{"compound": "(111)-oriented Sn2Ca6O surface", "space_group": "Fm-3m, #225", "system": "16.9 Å thick film", "method": "PBEsol+D3(BJ)", "electron work function [eV]": 3.32}
{"compound": "(010)-oriented CrCoP2 surface", "space_group": "Pmc2_1, #26", "system": "11.5 Å thick film", "method": "DFT-r2SCAN", "electron work function [eV]": 3.98}
{"compound": "FeRhCo2", "space_group": "I-4m2", "system": "(100) surface, 7.2 Å film", "method": "r2SCAN+rVV10", "electron work function [eV]": 4.54}
{"compound": "(100)-oriented BiInAu2Ba surface", "space_group": "I-4m2, #119", "system": "7.0 Å thick film", "method": "r2SCAN+D3(BJ)-ATM+SOC", "electron work function [eV]": 3.68}
{"compound": "(110)-oriented CuAgLa2 surface", "space_group": "P4/mmm, #123", "system": "5.2 Å thick film", "method": "DFT-HSE06", "electron work function [eV]": 2.71}
{"compound": "Al2ZnPt3Zr3", "system": "(010) surface slab, film thickness ca. 12 Å, Miller–Bravais indices {10-10} in the underlying hexagonal lattice", "method": "DFT-HSE06", "electron work function [eV]": 4.00}
{"compound": "IrNiO4", "system": "(010) film, about 12 Å thick ({110} on the underlying tetragonal axes), with N for the outermost O", "method": "DFT-PBEsol", "electron work function [eV]": 5.78}
{"compound": "(100)-oriented Ni2PtCo surface", "space_group": "I-4m2, #119", "system": "7.2 Å thick film", "method": "DFT-r2SCAN", "electron work function [eV]": 4.89}